First-principles data

NdCl₃O₁₂ in P6₃/m; DFT (r2SCAN) (remark: without LO-TO splitting); top zone-centre optical mode 1308 cm^-1
BaAl₂O₇B₂ in R32; DFT (r2SCAN); ε(0) 5.8
Cu₂Pr₂O₅ in Pbam; DFT (r2SCAN); F_vib including zero-point energy at 50 K 53 meV per atom; F_vib including zero-point energy at 100 K 51 meV per atom; F_vib including zero-point energy at 200 K 40 meV per atom; F_vib including zero-point energy at 298 K 19 meV per atom; F_vib including zero-point energy at 600 K -81 meV per atom; F_vib including zero-point energy at 1000 K -272 meV per atom
GdCrO4 in I4122; r2SCAN+U; ΔHf -2.75 eV atom⁻¹
Ga₃SiCN₃ in Pm; DFT (r2SCAN) (remark: signs depend on the cell's orientation); piezoelectric coefficient e11 0.70 C m⁻²; piezoelectric coefficient e12 -0.32 C m⁻²; piezoelectric coefficient e13 -0.35 C m⁻²; piezoelectric coefficient e15 -0.03 C m⁻²; piezoelectric coefficient e24 -0.12 C m⁻²; piezoelectric coefficient e26 -0.20 C m⁻²
CsOH in Pnma, electrons; r2SCAN with spin–orbit coupling; 900 K Seebeck coefficient when doped to 1e+18 carriers per cubic centimeter -664 μV K⁻¹; 900 K Seebeck coefficient when doped to 1e+19 carriers per cubic centimeter -466 μV K⁻¹; 900 K Seebeck coefficient when doped to 1e+20 carriers per cubic centimeter -272 μV K⁻¹; 900 K Seebeck coefficient when doped to 1e+21 carriers per cubic centimeter -99 μV K⁻¹
Sr₆CdSnB₆O₁₈ in R3̄, conduction-band electrons; r2SCAN with spin–orbit coupling; 300 K Seebeck coefficient when doped to 1e+18 carriers per cubic centimeter -424 μV K⁻¹; 300 K Seebeck coefficient when doped to 1e+19 carriers per cubic centimeter -232 μV K⁻¹; 300 K Seebeck coefficient when doped to 1e+20 carriers per cubic centimeter -79 μV K⁻¹
SnBeAg₂Se₄ in I4̄; r2SCAN with spin–orbit coupling (remark: The undoped crystal's own electrons and holes change the coefficient by 10 μV/K or more up to 10¹⁸ per cm³ at 900 K, and the second set's often at heavier doping and lower temperature too. Those values hang on the gap, and on giving electrons and holes the same relaxation time. r2SCAN usually makes a gap too narrow. HSE06 gives these bands a gap of 1.39 eV); undoped thermopower at 600 K with ∇T along a -506 μV K⁻¹; undoped thermopower at 900 K with ∇T along a -345 μV K⁻¹; intrinsic Seebeck coefficient along the c axis at 600 K -515 μV K⁻¹; intrinsic Seebeck coefficient along the c axis at 900 K -359 μV K⁻¹
CuAg₂SbSe₄ in I4̄2m; r2SCAN+rVV10; F_vib including zero-point energy at 50 K 20 meV per atom; F_vib including zero-point energy at 100 K 12 meV per atom; F_vib including zero-point energy at 200 K -17 meV per atom; F_vib including zero-point energy at 298 K -58 meV per atom; F_vib including zero-point energy at 600 K -227 meV per atom; F_vib including zero-point energy at 1000 K -512 meV per atom
NbAlO₄ in Pbcn, conduction-band electrons; HSE06 with spin–orbit coupling; 300 K Seebeck coefficient when doped to 1e+18 carriers per cubic centimeter -605 μV K⁻¹; 300 K Seebeck coefficient when doped to 1e+19 carriers per cubic centimeter -408 μV K⁻¹; 300 K Seebeck coefficient when doped to 1e+20 carriers per cubic centimeter -218 μV K⁻¹; 300 K Seebeck coefficient when doped to 1e+21 carriers per cubic centimeter -69 μV K⁻¹
La2MoO6 in I41/acd; hybrid DFT (HSE06); clamped-ion dielectric permittivity ε(∞) 3.95; refr. index 1.99; refractive index anisotropy (Δn) 0.014; sub-bandgap reflectance 0.109; electronic polarisability 16.0 Å³ per formula unit
Be₂Ge₂AsP₃ in C2, free holes; r2SCAN with spin–orbit coupling (remark: The undoped crystal's own electrons and holes change the coefficient by 10 μV/K or more up to 10¹⁸ per cm³ at 900 K, and the second set's often at heavier doping and lower temperature too. Those values hang on the gap, and on giving electrons and holes the same relaxation time. r2SCAN usually makes a gap too narrow. HSE06 gives these bands a gap of 1.44 eV); (S²σ/τ)_max at T = 300 K 12 ×10¹⁰ W/(m K² s); (S²σ/τ)_max at T = 600 K 38 ×10¹⁰ W/(m K² s); (S²σ/τ)_max at T = 900 K 70 ×10¹⁰ W/(m K² s)
BaAl2Si2O8 in P21/c, holes; r2SCAN with spin–orbit coupling (remark: The holes are so heavy that they may hop rather than move in bands, which the calculation assumes); 300 K Seebeck coefficient when doped to 1e+18 carriers per cubic centimeter 774 μV K⁻¹; 300 K Seebeck coefficient when doped to 1e+19 carriers per cubic centimeter 575 μV K⁻¹; 300 K Seebeck coefficient when doped to 1e+20 carriers per cubic centimeter 377 μV K⁻¹; 300 K Seebeck coefficient when doped to 1e+21 carriers per cubic centimeter 177 μV K⁻¹
C₈H₆CdClN₃O₃S in P2₁; r2SCAN and r2SCAN+rVV10 (remark: signs depend on the cell's orientation); electronic part of the linear electro-optic coefficient r41 -0.06 pm/V; electronic part of the linear electro-optic coefficient r61 -0.03 pm/V; electronic part of the linear electro-optic coefficient r12 -0.02 pm/V; electronic part of the linear electro-optic coefficient r43 -0.09 pm/V; electronic part of the linear electro-optic coefficient r52 -0.04 pm/V; electronic part of the linear electro-optic coefficient r63 -0.06 pm/V
LaAuOTe in Cmme; DFT (r2SCAN); electron polaron coupling constant α 1.14; polaron binding energy for electrons 38 meV; electron-polaron mass m_pol 0.78 m_e; hole polaron coupling constant (Froehlich alpha) 0.849; polaron binding energy Ep (holes) 28 meV; polaronic hole mass 0.39 m_e
C₁₄H₁₀MnN₆Ni in C2/m; r2SCAN+rVV10 (remark: has imaginary modes); wavenumber of the most imaginary phonon mode -47 cm^-1; ω_max 3195 cm^-1